Simulation summary

1. AlGa₇As₈ (F-43m), point defect Ti_Al, ordered alloy: DFT (r2SCAN) Q_Bader(Ti), q = +1 1.55 e, Q_Bader(Ti), q = 0 1.46 e, Q_Bader(Ti), q = -1 1.29 e
2. Al₃Os₂ (I4/mmm), unsupported (110) film with a thickness of 2.2 nm, made, 10-layer slab: DFT (r2SCAN) (remark: this method missed its lab check on elements' work functions) workfunction ϕ 4.86 eV
3. 4H-carborundum (P6₃mc), Si_C-N_C pair, 4H polytype, charge 0, spin 1/2, on the hexagonal site of C and the quasi-cubic site of C, about Cs symmetry, nucleus: C with 4 Si at 1.85 to 1.89 Å, 1.87 Å from the atom with the most spin, mean of 2 alike: hybrid DFT (HSE06) (remark: this charge is never the stable one) isotropic HFCC for ¹³C 25.4 MHz, ¹³C anisotropic hyperfine parameter b (A∥ = a + 2b) 2.35 MHz, integrated spin magnetization in the atom's Voronoi volume 0.034 electrons, s contribution to the site's PAW-sphere spin magnetisation 0.004 electrons, l = 1 component of the spin population in the atom's PAW sphere 0.009 electrons
4. Al8SbAs7 (F-43m), Pd on Al's site, an ordered alloy, on the 16e site with 3 As + 1 Sb neighbours at a mean 2.49 Å: r²SCAN with HSE06 band edges (remark: a lower state may be missing) zero-phonon line (ZPL) for hole capture at q = -1 1.04 eV, dFC (hole capture, initial charge state -1) 0.17 eV, mean phonon energy of the q → q + 1 hole-capture transition with q = -1 27 meV, lower limit of the Huang-Rhys parameter for hole capture at q = -1 6.2, classical NMP hole-capture barrier (initial charge state -1) 1.13 eV, 300 K emission peak width (FWHM) for capture of a VBM hole by the -1 charge state 0.23 eV
5. alpha-quartz GeO2 (P3121), F on O's site next to Hf on Ge's site, charge 0, spin 1/2, about C1 symmetry, nucleus: Hf with 3 O at 1.90 to 1.93 Å and 1 F at 1.97 Å, part of the defect, 3.17 Å from the atom with the most spin: r²SCAN on HSE06 geometries (remark: this charge is never the stable one) integrated spin magnetization in the atom's Voronoi volume 0.045 electrons
6. lone Co adatom on stepped Ni(111) at the B step (triangular microfacet): transition-state theory on RPBE (remark: the same calculation in r2SCAN+rVV10 missed its lab check on barriers; the adatom is metastable, as it's lower once it enters or rearranges the surface) terrace hopping rate per path at 25 °C 4.6e+10 s⁻¹, terrace hopping rate per path at 100 °C 1e+11 s⁻¹
7. Ru(0001) (clean), band of the bend of CH bonded to two C and Ru (mixed with the C-C stretch of CH bonded to two C and Ru; the 3rd highest in wavenumber of 6 such; 3 modes per cell) at the reacting site after the step RuCp2 → C10H9Ru* + H* (RuCp2 dissociates at a C-H bond of a ring), cell area 1.0 nm²: DFT (PBEsol) (remark: such values missed their lab check in r2SCAN+rVV10; the product may have lower forms) intensity-weighted average harmonic wavenumber 1028 cm^-1
8. t-phase Hf₀.₅Zr₀.₅O₂ (P42/nmc) with 3.12% Ba (cation-site basis) and 1.56% compensating O vacancies (O-site basis), polar-phase (001) in-plane lattice, ε∥ = -1%, this phase in its lowest-energy epitaxial orientation, single quasirandom Zr₁₆Hf₁₅BaO₆₃ supercell: DFT (PBEsol) (remark: the same calculation in r2SCAN+rVV10 missed its lab check; the tetragonal cell is distorted, and is tetragonal only on average) ΔE relative to the polar Pca2_1 film 46.3 meV per formula unit
9. wurtzite gallium mononitride, V_N-Al_Ga pair, spin-polarized, total moment 0 μB at charge state +3 and 1 μB at charge state +2: HSE06 + one-dimensional multiphonon theory (remark: one charge is never the lowest (negative U); the pair isn't bound at some charges; from an extrapolated curve; other routes probably dominate; such values missed their lab check badly, and real capture can be far faster) electron-capture cross section of the +3 charge state at room temperature, direct multiphonon process 1.2e-19 cm², electron-capture cross section of the +3 charge state at 150 K, direct multiphonon process 5.6e-21 cm², electron-capture cross section of the +3 charge state at 450 K, direct multiphonon process 1.8e-18 cm², direct multiphonon electron capture coefficient at room temperature for the defect in charge state +3 3.2e-12 cm³/s, activation energy of the electron capture cross-section near 300 K, charge state +3 0.16 eV
10. C2 on Al/Ir-terminated IrAl(110) with 15.6 preadsorbed Al atoms/nm², surface cell area 1.02 nm²: rev-vdW-DF2 (remark: this method missed its lab check on clean surfaces; the surface itself rearranges) reaction energy of formation from gaseous CH₄ and gaseous H₂ 4.31 eV, ΔΔE_ads vs. clean surface (positive = weaker binding) 0.80 eV
11. hydrogen interstitial defect in amorphous In-Sn-Zn oxide of metal composition In:Sn:Zn = 3:1:2: HISS (remark: a learned potential made the glass; not checked against measurements; only 6 of 18 sites gave a value; in r2SCAN it would probably ionise first at some sites; a larger cell would probably lower r2SCAN's barrier at most sites) site-to-site standard deviation of the minimum single-hop barrier from metal-bound H to a hydroxyl, q = -1 0.37 eV
12. the aqueous cleavage of the Si-Si bond of Si(SiH3)F2-SiH3 (a cluster model of silicon) by OH⁻, no further explicit waters, etchant at 1 mol/L, associative path: r²SCAN-D4/SMD//B3LYP-D4 (remark: this method missed its lab check; in ωB97M-V/SMD it lies below a neighboring minimum, so is no barrier from that side; with so few waters the separated reactants lie too high, so the etchant seems too reactive) ΔG(TS3, H transfer) vs. separated reactants at 25 °C -100.4 kJ mol⁻¹
13. the reaction AlCl3* → AlCl2* + Cl* on Al-terminated Al3Ta(110) precovered with 15.1 F per nm², 1.4 nm² cell: rev-vdW-DF2 (remark: this method missed its lab check on clean surfaces' barriers; the surface itself rearranges; counts from the reactant's rearranged layer; the search may have missed a lower arrangement of the layer; may include a further rebuilding of the surface; any barrier to entering the layer is left out) apparent activation energy relative to the gas-phase reactant -1.25 eV
14. a free-standing (111) film of 5 cation layers cut from cubic (fluorite, Fm-3m) CeO2, with 5 HF taken up on each face per 51 Å² cell: r²SCAN+rVV10 (remark: not checked against measurements) σ_surf along the 7.67 Å cell vector (tension-positive convention) -1.44 N/m, surface stress in the in-plane direction orthogonal to the 7.67 Å edge of the surface cell (positive values tensile) -1.17 N/m, shear surface stress along the 7.67 Å cell edge (absolute value) 0.23 N/m
15. amorphous SiO₂ surface with 4.1 OH groups per square nanometer, reaction O-SiMe2Cl* + H2O → O-SiMe2(OH)* + HCl (co-reactant's ligand exchange; following O-H* + SiMe2Cl2 → O-SiMe2Cl* + HCl; the grafted Si is bonded to one O of the surface), 1.45 nm² supercell: transition-state theory on HSE06-D3(BJ)//r²SCAN+rVV10 with a CCSD(T) cluster correction (remark: r2SCAN+rVV10 missed its lab check on barriers; one patch of a glass that a learned potential made) log10 of the pseudo-first-order rate constant (s⁻¹) for reaction of a free site with the gas at 1 Torr and 100 °C -8.1, log10 of the pseudo-first-order rate constant (s⁻¹) for reaction of a free site with the gas at 1 Torr and 200 °C -6.3, log10 of the pseudo-first-order rate constant (s⁻¹) for reaction of a free site with the gas at 1 Torr and 300 °C -5.1, log10 of the pseudo-first-order rate constant (s⁻¹) for reaction of a free site with the gas at 1 Torr and 400 °C -4.2, log10 of the first-order rate constant in s⁻¹ for barrier crossing from the adsorbed state at 100 °C -4.3, log10 of the first-order rate constant in s⁻¹ for barrier crossing from the adsorbed state at 200 °C -1.4
16. monoclinic zirconium(IV) oxide (P2₁/c), Nb_Zr-Cl_O pair, charge -1, spin 1/2, on the O site with 3 Zr at a mean 2.09 Å, about C1 symmetry, nucleus: Zr with 7 O at 2.11 to 2.31 Å, 3.02 Å from the atom with the most spin: PBEsol on HSE06 geometries (remark: hardly checked against measurements for such a metal; the isotropic part is numerically unsure by about 3 MHz; the isotropic part lacks core polarization) isotropic component of the ⁹¹Zr hyperfine tensor -1.38 MHz
17. amorphous In-Ga-Zn oxide (In:Ga:Zn = 1:4:1), O atom (bonded to 2 Ga and 1 Zn at 1.87 to 1.94 Å), defect-free, quenched sample 8: DFT (r2SCAN) (remark: such values missed their lab check; a learned potential made the glass) oxygen-17 quadrupolar coupling C_Q 5.52 MHz, quadrupolar asymmetry parameter ηQ 0.27
18. amorphous In₂O₃, In atom (neighbours O at 2.06, 2.08, 2.09, 2.20 and 2.29 Å; nearest metal In at 3.00 Å; 2.47 Å from the defect) at an O vacancy (charge +2; the missing O was bonded to 4 In; nearest metals In at 2.5 Å, In at 2.5 Å, In at 2.5 Å, In at 2.7 Å and In at 3.5 Å): r²SCAN ΔSCF (remark: not checked against measurements; a learned potential made the glass; without the cell's charged background, about 0.2 eV higher per unit of positive charge) In 3d XPS binding energy shift vs. the mean over In atoms in the defect-free film 0.06 eV
19. ferroelectric Pca2_1 HfO₂(111) film sandwiched between Ru(0001) electrodes under short-circuit conditions, 6 cation planes thick, hcp Ru strained to fit the film, abrupt single-domain model, polarization counted from cubic fluorite, with 1/2 O removed and 1/2 F added for each outermost cation at its top interface, polarized away from the top interface: RPBE on r²SCAN+rVV10 geometries (remark: not checked against measurements) ΔΦBn (top interface, vs. stoichiometric interface) -0.24 eV
20. FeCl₂(10-14), reaction Fe* + 2 Cl* + 2 NH3(g) → Fe vacancy + FeCl2(NH3)2(g) at a top Fe atom (originally bonded to 5 Cl), 1.50 nm² surface cell: RPBE//r²SCAN+rVV10 (remark: not checked against measurements; includes a rearrangement of the surface; its electronic state is in doubt; the vacancy's form may be peculiar to r2SCAN+rVV10) energy of the overall reaction per atom removed -1.26 eV
21. an antiparallel bilayer of CdCl2 on GaSe sliding from AbbA BaC to AbbA CbA stacking, sites lettered from the bottom, anions in capitals, strained to a common lattice: HSE06-D3(BJ) on r²SCAN+rVV10 geometries (remark: not checked against measurements) change in electrostatic potential difference across the slab (vacuum above minus vacuum below) 22.6 mV, magnitude of ΔP_2D/2 on switching (out-of-plane dipole per unit area) 0.100 pC/m
22. indium monophosphide (InP) (F-43m), ordered alloy with antimony at a site fraction x = 1/8 on the phosphorus sublattice, neutral In₈P₇Sb supercell, space group F-43m, uniaxial tension along [111], all other stress components relaxed: DFT (PBEsol) true tensile stress at 1% strain 0.97 GPa, true tensile stress at 2.5% strain 2.44 GPa, true tensile stress at 5% strain 4.80 GPa, true tensile stress at 7.5% strain 6.95 GPa, true tensile stress at 10% strain 8.84 GPa, true tensile stress at 12.5% strain 10.3 GPa
23. Si–Si hydrolysis of Si(SiH₃)₃-SiH₃ (silicon cluster model, aqueous, H₃PO₄-assisted), extra explicit waters: 3, etchant: 1 M, mechanism: associative: PBE0-D3(BJ)/SMD//B3LYP-D4 (remark: this method missed its lab check) complexation free energy at 25 °C (reactant complex minus separated reactants) 25.6 kJ mol⁻¹, ΔG for forming the first intermediate, an adduct, from the separate reactants at 25 °C 151.4 kJ mol⁻¹, free energy of the second transition state (Si–Si bond breaking) with respect to the isolated reactants at 25 °C 164.9 kJ mol⁻¹, second-intermediate free energy referenced to the free reactants (bond broken, entering group bonded to the centre, 25 °C) 153.9 kJ mol⁻¹, Gibbs free energy change from the separated reactants to the product complex at 25 °C 7.6 kJ mol⁻¹
24. Mo (Im-3m), Al-Cl pair (Al on Mo's site and Cl on Mo's site), 108-site supercell: DFT (r2SCAN) (remark: not checked against measurements; may not be converged with the k-mesh; only an order of magnitude, with no vibrational entropy) log₁₀ K_pair at 100 °C (dilute-limit equilibrium ratio of pair concentration to the product of isolated-solute concentrations, all per host atom) 1.0, log₁₀ K_pair at 400 °C (dilute-limit equilibrium ratio of pair concentration to the product of isolated-solute concentrations, all per host atom) 0.8
25. amorphous Ga-Zn mixed oxide with a molar Ga-to-Zn ratio of 2:1, Ga atom (bonded to 4 O; 3.81 Å from the defect) at interstitial H (charge -1; as a hydroxyl; nearest metals Ga at 2.4 Å, Zn at 2.5 Å, Ga at 2.7 Å, Zn at 2.8 Å and Ga at 2.9 Å): LAK on r²SCAN geometries (remark: such values missed their lab check; a learned potential made the glass; metals trap two of the electrons; includes a lasting rearrangement of the glass) nuclear quadrupole coupling constant C_Q of ⁷¹Ga -17.3 MHz
26. beta-Si3N4 (P63/m), Ge on Si's site next to P on Si's site, net spin 1 μB at charge 0 and 0 μB at charge -1, in a metastable form at charge 0: DD-r²SCAN (remark: one charge is never the lowest (negative U); it has rearranged away from the named sites; such values missed their lab check) Franck–Condon energy EFC in final charge state 0, from the ground-state geometry of initial charge state -1 1.99 eV, Franck–Condon energy EFC in final charge state -1, from the ground-state geometry of initial charge state 0 3.25 eV
27. protonolysis reaction TaF₄I(g) + HI(g) → TaF₃I₂(g) + HF(g): ωB97X-D3(BJ) ΔS_rxn at 298 K and 1 bar -6.3 J/(mol K), reaction zero-point energy change ΔE_ZPE 6.0 kJ mol⁻¹
28. bare Si(100), with buckled dimers (p(2×2)), band of the N-C stretch of CH3 bonded to N (mixed with the N-C stretch of CH2 bonded to C and N; rock of CH3 bonded to N; the higher in wavenumber of 2 such; one mode per cell) at the reacting site after the step Hf(NEtMe)4 → Hf(NEtMe)3* + NEtMe*, 1.2 nm² cell: DFT (PBEsol) (remark: the product may have lower forms) mean bond length ⟨r⟩ of the stretching bonds 1.439 angstrom
29. zincblende gallium monophosphide, point defect Ru_Ga, charge -1, spin 1, about C3v symmetry, nucleus: Ru with 4 P at 2.27 to 2.32 Å, part of the defect and with the most spin: DD-PBE0 on HSE06 geometries (remark: the ground state is unsure) integrated spin magnetization in the atom's Voronoi volume 1.020 electrons
30. SiH₃SiH₂–H bond-breaking step Si₂H₆* → SiH₃SiH₂* + H* on Si-terminated t-MoSi₂(112) with 4.0 PF₃ nm⁻² preadsorbed, surface cell area 1.24 nm²: r²SCAN+rVV10//rev-vdW-DF2 (remark: the same calculation in rev-vdW-DF2 missed its lab check on clean surfaces' barriers; the surface itself rearranges; the layer rearranges into a lower form than its reference; an adsorbed state may be short-lived; the layer has a lower arrangement that the search missed; counts from the reactant's rearranged layer; the top may be too high, as its layer is in a higher form than the reactant's; the search may have missed a lower arrangement of the layer) ETS − EIS, with the adsorbed reactant as initial state 0.45 eV
31. GaAlAs₂ (P-4m2) at a substitutional Si doping level of 1.4×10²¹/cm³ (6.25% of As positions), ordered alloy phase, periodic dopants in the neutral charge state, undoped r2SCAN lattice vectors, spin-orbit effects omitted: HSE06 on r²SCAN geometries (remark: not checked against measurements) energy shift of the top of the valence band on doping, with the cores of the host atoms lined up 0.213 eV, valence-band-edge spectral weight after doping 93 %, Si character of the VBM 8.1 %, doping-induced conduction band edge shift (aligned at the host cores) 0.100 eV, remaining spectral weight at the bottom of the conduction band 98 %, Si-projected weight of the conduction-band edge 1.8 %
32. amorphous multicomponent oxide with In, Ga and Zn cations in a mole ratio of 5:1:6, O atom (bonded to 2 In and 2 Zn; 3.99 Å from the defect) at interstitial H (charge -1; as a hydroxyl; nearest metals Ga at 2.4 Å, In at 2.5 Å, Ga at 2.5 Å, Zn at 2.6 Å and Zn at 2.6 Å): LAK on r²SCAN geometries (remark: such values missed their lab check; a learned potential made the glass; it may ionize in a larger cell; metals trap two of the electrons, and in HSE06 such forms are almost never as stable as charge +1; includes a lasting rearrangement of the glass) oxygen-17 quadrupolar coupling C_Q 3.33 MHz